formula & symmetry & case & theory & remark & result \\
\hline
trigonal tungsten semicarbide (W$_{2}$C) & P$\bar{3}$1m & point defect Au$_\text{W}$ & RPBE on r²SCAN geometries & not checked against measurements & solution energy (against bulk Au and bulk W) 2.63 eV \\
m-hafnium dioxide & - & Ba$_\text{Hf}$-Zr$_\text{Hf}$ associate, charge -2, atom: Ba with 7 O at 2.36 to 2.61 Å, part of the defect & r²SCAN ΔSCF & such values missed their lab check, which had only other elements & core-level Ba 3d binding-energy shift (relative to Ba on Hf's site at charge -2) 0.04 eV; initial-state part of the Ba 3d shift (relative to Ba on Hf's site at charge -2) 0.05 eV; final-state (screening) part of the Ba 3d shift (relative to Ba on Hf's site at charge -2) -0.01 eV \\
GeSe$_{2}$ glass & - & one CH4 molecule, at one cell's bottleneck, in a ring of 10 Ge and 10 Se atoms, centred 2.56 Å from the nearest atom of the undisturbed glass, closest contact H to Se 2.61 Å & PBE0-D3(BJ) on r²SCAN+rVV10 geometries & not checked against measurements; a learned potential made the glass & barrier to permeation (highest point of the easiest path through the glass, relative to the free gas) 0.44 eV; barrier to diffusion (highest point of the easiest path through the glass, relative to the lowest site) 0.70 eV \\
rutile titania & P4$_{2}$/mnm & Ti-site vanadium, charge 0, spin 1/2, about C2v symmetry, nucleus: V with 6 O at 1.73 to 2.16 Å, part of the defect and with the most spin & PBEsol on HSE06 geometries & not checked against measurements; its structure isn't quite that of the measured centre & quadrupole coupling eQVzz/h of ⁵¹V -5.10 MHz \\
amorphous In-Zn oxide (In:Zn = 1:3) & - & O atom (bonded to 3 Zn; to 4 Zn without the defect; 3.51 Å from the defect) at interstitial H (charge +1; as a hydroxyl; nearest metals Zn at 2.3 Å, Zn at 2.4 Å, In at 2.7 Å, Zn at 2.9 Å and Zn at 3.2 Å) & r2SCAN & not checked against measurements; a learned potential made the glass; includes a lasting rearrangement of the glass; without the cell's charged background, about 0.2 eV higher per unit of positive charge; with the core hole its sign may differ & initial-state O 1s binding-energy shift (relative to its element's mean in the defect-free film) -0.31 eV; initial-state O 1s binding-energy shift (relative to the same atom without the defect) -0.06 eV \\
the gas-phase ligand exchange Ni(tmeda)Cl2 + SiH2I2 → Ni(tmeda)ClI + SiH2ClI & - & tmeda: tetramethylethylenediamine & ωB97X-D3(BJ) & - & reaction entropy at 298 K and 1 bar 6.3 J/(mol K); zero-point contribution to the reaction enthalpy 1.3 kJ/mol \\
Tc-doped 2H-WS$_{2}$ (P63/mmc) with 4.17% of W sites substituted (7.7×10²⁰ cm⁻³) & - & bulk layered crystal, periodic neutral dopants, undoped r2SCAN+rVV10 lattice, site symmetry mm2, no SOC & TASK on r²SCAN+rVV10 geometries & not checked against measurements; another form is close in energy, and other methods may prefer it & mean energy of the second-lowest minority-spin Tc d level in the conduction band (above the valence band edge) 2.23 eV; bottom of the second-lowest minority-spin Tc d level in the conduction band (above the valence band edge) 2.07 eV; top of the second-lowest minority-spin Tc d level in the conduction band (above the valence band edge) 2.43 eV; filling of the second-lowest minority-spin Tc d level in the conduction band 0.0 %; share on Tc of the second-lowest minority-spin Tc d level in the conduction band 35 % \\
HZO (HfZrO$_{4}$) & Pc & W$_\text{Hf}$-H$_\text{i}$ associate, polar orthorhombic phase, Hf and Zr in alternate (001) planes, charge -2, spin 1/2, about C1 symmetry, nucleus: O with 1 Hf at 2.04 Å, 1 W at 2.06 Å, 1 Zr at 2.06 Å and 1 H at 2.20 Å, 2.06 Å from the atom with the most spin & HSE06 & - & principal ¹⁷O hyperfine value (smallest in size) 6.03 MHz; principal ¹⁷O hyperfine value (middle in size) 9.14 MHz; principal ¹⁷O hyperfine value (largest in size) -9.88 MHz; core-polarization part of the isotropic ¹⁷O hyperfine coupling 2.85 MHz \\
SiHCl$_{3}$* scission to SiHCl$_{2}$* + Cl* on Si-terminated ZrSi$_{2}$ (021) (axis convention c < a < b) & - & - & rev-vdW-DF2 & this method missed its lab check; the saddle is mainly another motion than the bond's breaking & activation barrier from the adsorbed reactant 0.30 eV; energy of the transition state relative to the gas-phase reactant -0.09 eV \\
amorphous oxide of In and Zn in the atomic ratio 5:1 & - & O atom (bonded to 4 In at 2.18 to 2.45 Å), quenched structure 5, no defects & LAK on r²SCAN geometries & such values missed their lab check; a learned potential made the glass; the sign means little, as η is near 1 & quadrupole coupling C_Q of ¹⁷O -2.58 MHz \\
Hf(CpH)Cl adsorbed on Hf/N-terminated HfN(100) & - & - & rev-vdW-DF2 & this method missed its lab check & formation energy (against Hf(s), CH4(g), HCl(g) and H2(g)) 2.41 eV \\
surface reaction CH$_{3}$OH* + Br* ⟶ CH$_{3}$O* + HBr* on the W(110) slab & - & - & harmonic transition-state theory on rev-vdW-DF2 & this method missed its lab check on barriers & log10 of the forward rate constant in s⁻¹ (200 °C, per site at unit coverages) -0.1; log10 of the forward rate constant in s⁻¹ (300 °C, per site at unit coverages) 2.0; log10 of the forward rate constant in s⁻¹ (400 °C, per site at unit coverages) 3.6; log10 of the backward rate constant in s⁻¹ (300 °C, per site at unit coverages) 9.7 \\
the intermediate in the aqueous cleavage of the Si-O bond of SiH(GeH3)2-OH (a cluster model of SiGe) by water & - & 3 further explicit waters, in pure water, associative path; at this point: adduct & B3LYP-D4/C-PCM & - & Si-O distance (bond to the leaving group) 1.783 Å \\
cubic scandium trialuminide (Al$_{3}$Sc) & Pm$\bar{3}$m & L12 structure, tension along [100] at a constant pressure of 4 GPa, other stresses relaxed, stress and strain taken relative to the hydrostatic state & PBEsol & past the first instability in r2SCAN & true tensile stress (at 30% tensile strain) 22.0 GPa; true tensile stress (at 32.5% tensile strain) 21.9 GPa; true tensile stress (at 35% tensile strain) 21.8 GPa; true tensile stress (at 37.5% tensile strain) 21.8 GPa; true tensile stress (at 40% tensile strain) 21.8 GPa; true tensile stress (at 42.5% tensile strain) 21.9 GPa \\
LaCl$_{3}$(10$\bar{1}$0) facet & - & ligand transfer Cl* + HI → I* + HCl, which hands I to a top La atom (originally bonded to 8 Cl), 1.96 nm^2 surface supercell & r²SCAN+rVV10 & the saddle covers only part of the step; the saddle may be that of another motion & Bader charge of the reacting Cl atom at the transition state -0.55 e; Bader charge of the reacting H atom at the transition state 0.28 e; Bader charge of the reacting I atom at the transition state -0.38 e \\
monoclinic Hf$_{0.5}$Zr$_{0.5}$O$_{2}$ (P21/c) alloyed with Y and W at 6.25% and 3.12% of the metal sites, respectively & - & 0 GPa, Zr$_{15}$Hf$_{14}$Y$_{2}$WO$_{64}$ quasirandom supercell, single configuration & r2SCAN & not checked against measurements & mean optical permittivity 4.73 \\
orthorhombic (Pca2_1) Hf$_{0.5}$Zr$_{0.5}$O$_{2}$(001) ferroelectric capacitor with Ta-terminated TaN(111) electrodes at zero bias & - & 8 cation planes thick, ordered alloy, rock-salt TaN strained to fit the film, abrupt single-domain model, polarization counted from cubic fluorite, with 1/2 O added for each outermost cation at its top interface, polarized toward the top interface, at the interface that the polarization points away from & r²SCAN+rVV10 & not checked against measurements; an electrode reconstructed & areal density of contacts from the film's Hf to the electrode's Ta 13.9 per nm²; shortest length of contacts from the film's Hf to the electrode's Ta 2.95 Å; mean length of contacts from the film's Hf to the electrode's Ta 3.53 Å \\
amorphous oxide of In and Ga in the atomic ratio 1:2 & - & O atom (bonded to 3 Ga; 2.71 Å from the defect) at an O vacancy with two H 3.5 and 4.1 Å away (charge 0; as two H on metals; the missing O was bonded to 1 In and 2 Ga; the metals nearest to the vacant site are Ga at 2.0 Å, In at 2.0 Å, Ga at 2.3 Å, In at 3.0 Å and In at 3.5 Å) & HSE06 on r²SCAN geometries & such values missed their lab check; a learned potential made the glass & quadrupole coupling C_Q of ¹⁷O 5.04 MHz \\
H at an O vacancy site in amorphous In Ta oxide with In and Ta in the atomic ratio 5:1 & - & - & HSE06 (relaxed in HSE06) & a learned potential made the glass; not checked against measurements; leaves out levels buried in the valence band & standard deviation over sites of the filled Kohn-Sham defect level (charge -1) 0.19 eV \\
the reactant complex of the gas-phase ligand exchange MoO2(acac)2 + Al(CH3)2Cl → MoO2(acac)Cl + Al(acac)(CH3)2 & - & singlet; acac: acetylacetonate & ωB97X-D3(BJ) (ωB97X-V for some structures) & - & entropy at 298 K and 1 bar relative to the separated reactants -199.0 J/(mol K) \\
cubic calcium fluoride & - & O$_\text{F}$-v$_\text{F}$ associate, charge -1, C2v symmetry, local vibrational mode: the 2nd highest of 3 & r2SCAN & - & isotope shift of the harmonic wavenumber (¹⁸O in place of ¹⁶O at the defect's O) -15.2 cm-1 \\
tetragonal zirconium orthosilicate (ZrSiO$_{4}$) & I4$_{1}$/amd & P$_\text{Si}$-P$_\text{Si}$ associate, charge 0, atom: P with 4 O at 1.53 to 1.55 Å, part of the defect & PBEsol ΔSCF on r²SCAN geometries & such values missed their lab check, which had only other elements & core-level P 2p binding-energy shift (relative to P on Si's site at charge +1) -0.27 eV \\
amorphous Ga-Zn oxide (Ga:Zn = 5:1) & - & Ga atom (bonded to 4 O; 2.53 Å from the defect) at interstitial H (charge +1; as a hydroxyl; nearest metals Ga at 2.5 Å, Ga at 2.6 Å, Ga at 3.1 Å, Ga at 3.4 Å and Ga at 3.5 Å) & HSE06 on r²SCAN geometries & such values missed their lab check; a learned potential made the glass & quadrupole coupling C_Q of ⁷¹Ga -19.7 MHz \\
monoclinic ZrO$_{2}$ (P21/c) alloyed with Sc and Mo at 12.5% and 6.25% of the metal sites, respectively & - & 0 GPa, Zr$_{26}$Sc$_{4}$Mo$_{2}$O$_{64}$ quasirandom supercell, single configuration & r2SCAN & not checked against measurements & energy relative to the polar Pca21 phase -49.1 meV per formula unit \\
wet-chemical oxidation by aqueous AcOOH of the Si-C bond of Si(OH)$_{2}$F-CH$_{2}$SiH$_{3}$, a cluster representing SiC or SiCO & - & 3 more waters included explicitly, 1 mol dm⁻³ etchant, oxidation proceeds stepwise & ωB97M-V/SMD//B3LYP-D4 & this method missed its lab check; the change with temperature is unreliable; probably too high, as this functional overestimates saddles with a long O-O bond & Gibbs energy barrier at 80 °C (largest rise from the reactants or any minimum reached first) 163.2 kJ/mol; log10 of the Eyring rate per bond in s⁻¹ (80 °C, 1 mol/L of etchant) -11.3 \\
aqueous conversion of [Mn(C2H5O7P2)(H2O)4]⁻ (octahedral, sextet, ligand bound by 2 phosphoryl O, protonated at alcohol O and phosphoryl O) to [Mn(C2H5O7P2)(H2O)2]⁻ (square pyramidal, sextet, ligand bound by 3 phosphoryl O, protonated at alcohol O and phosphoryl O) & - & balanced by liquid water; ligand, in any protonation state: 1-hydroxyethane-1,1-diphosphonate & r²SCAN-D4/SMD//B3LYP-D4 with no outer waters & not checked against measurements & standard Gibbs energy change at 25 °C 18.2 kJ/mol \\
Mo(CH2CHCH2)4 adsorbed on Mo(110) precovered with 11.4 H per nm² & - & 1.75 nm² cell & RPBE//rev-vdW-DF2 & the same calculation in rev-vdW-DF2 missed its lab check on clean surfaces & adsorption energy (negative if bound) 0.75 eV; change in adsorption energy from the clean surface (positive if weaker) 1.02 eV \\
RuAl & Pm-3m & neutral Ru vacancy, rich limits set by the pure elements or spontaneous vacancies, ignoring other compounds & optB86b-vdW on r²SCAN geometries & not checked against measurements & formation energy (Ru-rich) 1.69 eV; formation energy (Al-rich) 0.44 eV \\
OH-terminated Si(111) (one OH per top Si) with 5.2 OH per nm² replaced by F & - & removal of one surface atom as SiF4(g), 1.15 nm^2 surface supercell & rev-vdW-DF2//r²SCAN+rVV10 & not checked against measurements; an upper bound & removal energy (at the easiest site found, with any ligands taken from the surface) 4.64 eV \\
Ruddlesden-Popper Sr5Ti4O13 with 4 Pb for Sr in 2 formula units & - & lowest arrangement found, stress-free, space group P-1 & PBEsol & not checked against measurements & lowest zone-center optical phonon (44-atom cell, no LO-TO splitting) 38 cm-1; highest zone-center optical phonon (44-atom cell, no LO-TO splitting) 815 cm-1 \\
initially bare ZrN(100), after replacing 7.2 N per nm² by O & - & removal of one surface atom as ZrO2(g), 0.84 nm² cell & rev-vdW-DF2//r²SCAN+rVV10 & not checked against measurements; an upper bound & removal energy (at the easiest site found, with any ligands taken from the surface) 8.15 eV \\
tetragonal niobium phosphide (NbP) & I4$_{1}$md & free-standing (112) nanofilm (thickness 1.09 nm), thickness: 10 atomic layers, non-equivalent faces, top termination: Nb, top-side adsorbate: N (ordered, 3.4 atoms/nm²), T = 300 K, J ∥ [1$\bar{1}$0] & PBEsol on rescaled r²SCAN geometries & not checked against measurements; functionals differ widely on its moments; very sensitive to the Fermi level & ballistic conductance per width (Fermi level shifted by -0.2 eV) 1.60 G₀/nm; ballistic conductance per width (Fermi level shifted by -0.1 eV) 1.94 G₀/nm; ballistic conductance per width (Fermi level shifted by +0.1 eV) 3.10 G₀/nm; ballistic conductance per width (Fermi level shifted by +0.2 eV) 3.02 G₀/nm \\